Simulation summary

1. C8H8BrNOTe [C2/c]: r2SCAN+rVV10 electrons per atom (filled shells, Br 4p) 5.4, band centre from the valence band top (filled shells, Br 4p) -1.61 eV